First-principles data

At the transition-state theory on rev-vdW-DF2//r2SCAN+rVV10 level, the reaction HfCl4 → HfCl3* + Cl* at a full inhibitor layer of (dimethylamino)trimethylsilane (bound by SiMe3(NMe2) → SiC5H14N* + ½ H2; 1.9 per nm²) on bare ruthenium(0001) (1.57 nm² periodic slab, gas held at 10 Pa) (remark: not checked against measurements; from a constrained structure, not a true saddle; the inhibitors move aside, over an unknown barrier; the top may be a constrained point on the way into the layer; with estimated vibrations) shows a base-10 logarithm of the per-site net rate in s⁻¹ at 150 °C, assuming no competing reactions of -5.8, a base-10 logarithm of the per-site net rate in s⁻¹ at 250 °C, assuming no competing reactions of -4.6 and a base-10 logarithm of the per-site net rate in s⁻¹ at 350 °C, assuming no competing reactions of -3.9.

At the transition-state theory on r2SCAN+rVV10 level, the reaction [CH3O]* + Ru(tmm)(CO)3 → [CH3O]Ru(tmm)(CO)2* + CO (Ru(tmm)(CO)3 = tricarbonyl(trimethylenemethane)ruthenium) at a full inhibitor layer of trimethoxy(propyl)silane (bound by Si(nPr)(OMe)3 → SiC5H13O2* + CH3O*; 1.3 per nm²) on clean C54-TiSi2(001) (1.57 nm² periodic slab, gas held at 10 Pa) (remark: not checked against measurements; a higher saddle may lie on the way; a spectator ligand has slipped on or left its metal; an unconfirmed saddle; other bonds change too; the by-product is still bonded; the separated products may be too high; the slab has a lower form; with estimated vibrations) shows a base-10 logarithm of the per-site net rate in s⁻¹ at 150 °C, assuming no competing reactions of -13.6, a base-10 logarithm of the per-site net rate in s⁻¹ at 250 °C, assuming no competing reactions of -10.9 and a base-10 logarithm of the per-site net rate in s⁻¹ at 350 °C, assuming no competing reactions of -9.1.

According to transition-state theory on r2SCAN+rVV10, the reaction O-[C4H12NSi]* + HfCl4 → O-HfCl3* + [C4H12NSi]Cl at a full inhibitor layer of bis(dimethylamino)dimethylsilane (bound by SiMe2(NMe2)2 + H* → SiC4H12N* + C2H7N; 2.0 per nm²) on β-Si3N4(0001) with 6.0 OH and 6.0 NH per nm² (1.50 nm² cell, gas at 10 Pa) (remark: not checked against measurements; the slab has a lower form; with estimated vibrations) has a base-10 logarithm of the per-site net rate in s⁻¹ at 150 °C, assuming no competing reactions of -20.0, a base-10 logarithm of the per-site net rate in s⁻¹ at 250 °C, assuming no competing reactions of -16.4 and a base-10 logarithm of the per-site net rate in s⁻¹ at 350 °C, assuming no competing reactions of -14.0.

At the transition-state theory on ωB97M-V//r2SCAN+rVV10 level, the reaction O-H* + Ru(dmbd)(CO)3 → O-Ru(CO)3(dmbd·H)* (Ru(dmbd)(CO)3 = tricarbonyl(2,3-dimethylbutadiene)ruthenium) at a full inhibitor layer of (dimethylamino)trimethylsilane (bound by SiMe3(NMe2) + H* → SiC3H9* + C2H7N; 2.8 per nm²), less one molecule per cell, on amorphous SiO2 with 4.1 OH/nm² (1.45 nm² periodic slab, gas held at 10 Pa) (remark: not checked against measurements; one patch of a glass that a learned potential made; the product can fall back, so it assumes a further step that takes 1 s; the slab has a lower form; with estimated vibrations) shows a base-10 logarithm of the per-site net rate in s⁻¹ at 150 °C, assuming no competing reactions of -23.3, a base-10 logarithm of the per-site net rate in s⁻¹ at 250 °C, assuming no competing reactions of -21.1 and a base-10 logarithm of the per-site net rate in s⁻¹ at 350 °C, assuming no competing reactions of -20.3.

At the transition-state theory on r2SCAN+rVV10 level, the reaction Mo(CO)6 → Mo(CO)5* + CO on 4H-SiC(0001):H (one Si–H bond per topmost Si) (0.98 nm² periodic slab, gas held at 10 Pa) (remark: this method missed its lab check on sticking probabilities; on the hexagonally stacked one of this polytype's two terraces; the saddle may be that of another motion) shows a base-10 logarithm of the per-site net rate in s⁻¹ at 150 °C, assuming no competing reactions of -14.9, a base-10 logarithm of the per-site net rate in s⁻¹ at 250 °C, assuming no competing reactions of -11.8, a base-10 logarithm of the per-site net rate in s⁻¹ at 350 °C, assuming no competing reactions of -9.7 and a base-10 logarithm of the per-site net rate in s⁻¹ at 450 °C, assuming no competing reactions of -8.1.

According to transition-state theory on optB88-vdW//r2SCAN+rVV10, the reaction Ru(tmm)(CO)3 → C7H5O3Ru* + H* (by C-H scission; Ru(tmm)(CO)3 = tricarbonyl(trimethylenemethane)ruthenium) at a full inhibitor layer of butanal (bound by butanal → C4H7O* + ½ H2; 5.9 per nm²), less one molecule per cell, on bare molybdenum(110) (1.54 nm² periodic slab, gas held at 10 Pa) (remark: not checked against measurements; an unconfirmed saddle; the inhibitors move aside, over an unknown barrier; with estimated vibrations) has a base-10 logarithm of the per-site net rate in s⁻¹ at 150 °C, assuming no competing reactions of -19.8, a base-10 logarithm of the per-site net rate in s⁻¹ at 250 °C, assuming no competing reactions of -16.6 and a base-10 logarithm of the per-site net rate in s⁻¹ at 350 °C, assuming no competing reactions of -14.4.

According to transition-state theory on r2SCAN+rVV10, the reaction O-[C2H5]* + MoO2Cl2 → O-MoO2Cl* + [C2H5]Cl at a full inhibitor layer of iodoethane (bound by EtI + H* → C2H5* + HI; 4.5 per nm²) on amorphous Al2O3 with 7.2 OH per nm² (1.11 nm² cell, gas at 10 Pa) (remark: not checked against measurements; from a constrained structure, not a true saddle; one patch of a glass that a learned potential made; the slab has a lower form; with estimated vibrations) has a base-10 logarithm of the per-site net rate in s⁻¹ at 250 °C, assuming no competing reactions of -5.8, a base-10 logarithm of the per-site net rate in s⁻¹ at 400 °C, assuming no competing reactions of -4.7 and a base-10 logarithm of the per-site net rate in s⁻¹ at 550 °C, assuming no competing reactions of -4.0.

At the transition-state theory on rev-vdW-DF2//r2SCAN+rVV10 level, the reaction [C4H9S]* + Ru(EtCp)2 → EtCp* + [C4H9S]Ru(EtCp) (Ru(EtCp)2 = bis(ethylcyclopentadienyl)ruthenium) at a full inhibitor layer of butanethiol (bound by BuSH → C4H9S* + ½ H2; 6.1 per nm²), less one molecule per cell, on bare copper(111) (1.48 nm² periodic slab, gas held at 10 Pa) (remark: not checked against measurements; a higher saddle may lie on the way; an inhibitor lifts off the surface, over an unknown barrier; an unconfirmed saddle; includes a rearrangement of the surface; the top may be a constrained point on the way into the layer; with estimated vibrations) shows a base-10 logarithm of the per-site net rate in s⁻¹ at 150 °C, assuming no competing reactions of -27.4, a base-10 logarithm of the per-site net rate in s⁻¹ at 250 °C, assuming no competing reactions of -21.7 and a base-10 logarithm of the per-site net rate in s⁻¹ at 350 °C, assuming no competing reactions of -18.1.

According to transition-state theory on r2SCAN+rVV10, the reaction Ru(EtCp)2 → C14H17Ru* + H* (by C-H scission, on the surface's metal atoms; Ru(EtCp)2 = bis(ethylcyclopentadienyl)ruthenium) at a full inhibitor layer of acetic acid (bound by AcOH → C2H3O2* + ½ H2; 5.6 per nm²) on bare TiN(100) (1.78 nm² cell, gas at 10 Pa) (remark: not checked against measurements; from a constrained structure, not a true saddle; the final products' energy is unknown; with estimated vibrations) has a base-10 logarithm of the per-site net rate in s⁻¹ at 150 °C, assuming no competing reactions of -31.7, a base-10 logarithm of the per-site net rate in s⁻¹ at 250 °C, assuming no competing reactions of -25.8 and a base-10 logarithm of the per-site net rate in s⁻¹ at 350 °C, assuming no competing reactions of -21.8.

According to transition-state theory on HSE06-D3(BJ)//r2SCAN+rVV10, the reaction [CH3S]* + HfCp(NMe2)3 → NMe2* + [CH3S]Hf(C5H5)(NMe2)2 (HfCp(NMe2)3 = (cyclopentadienyl)tris(dimethylamido)hafnium) at a full inhibitor layer of methanethiol (bound by MeSH + OH* → CH3S* + H2O; 3.3 per nm²), less one molecule per cell, on amorphous HfO2 with 6.7 OH/nm² (1.19 nm² periodic slab, gas held at 10 Pa) (remark: not checked against measurements; one patch of a glass that a learned potential made; with estimated vibrations) has a base-10 logarithm of the per-site net rate in s⁻¹ at 150 °C, assuming no competing reactions of -5.7, a base-10 logarithm of the per-site net rate in s⁻¹ at 250 °C, assuming no competing reactions of -4.2 and a base-10 logarithm of the per-site net rate in s⁻¹ at 350 °C, assuming no competing reactions of -4.3.

At the transition-state theory on HSE06-D3(BJ)//r2SCAN+rVV10 level, the reaction MoO2Cl2 → MoO2Cl* + Cl* on amorphous TiO2 with 4.1 OH per nm² (1.46 nm² cell, gas at 10 Pa) (remark: r2SCAN+rVV10 missed its lab check on sticking probabilities; one patch of a glass that a learned potential made; the product can fall back, so it assumes a further step that takes 1 s; with estimated vibrations) shows a base-10 logarithm of the per-site net rate in s⁻¹ at 150 °C, assuming no competing reactions of -3.4, a base-10 logarithm of the per-site net rate in s⁻¹ at 250 °C, assuming no competing reactions of -4.4, a base-10 logarithm of the per-site net rate in s⁻¹ at 350 °C, assuming no competing reactions of -5.9 and a base-10 logarithm of the per-site net rate in s⁻¹ at 450 °C, assuming no competing reactions of -7.0.

According to transition-state theory on optB88-vdW//r2SCAN+rVV10, the reaction HfCl4 → HfCl3* + Cl* at a full inhibitor layer of ethanol (bound by EtOH → C2H5O* + ½ H2; 6.7 per nm²) on bare W(110) (1.48 nm² cell, gas at 10 Pa) (remark: not checked against measurements; a product has no bond to the surface, and might desorb; from a constrained structure, not a true saddle; includes a rearrangement of the surface; the inhibitors move aside, over an unknown barrier; the top may be a constrained point on the way into the layer; with estimated vibrations) has a base-10 logarithm of the per-site net rate in s⁻¹ at 150 °C, assuming no competing reactions of -11.7, a base-10 logarithm of the per-site net rate in s⁻¹ at 250 °C, assuming no competing reactions of -9.6 and a base-10 logarithm of the per-site net rate in s⁻¹ at 350 °C, assuming no competing reactions of -8.1.